| compound | space group | functional | C-site bond length averaged over the 4 nearest neighbours [angstrom] |
|---|---|---|---|
| C3Si5 | Pm | r²SCAN | 1.873 |
| CO$_6$Si$_2$ | C2 | DFT-LDA | 1.379 |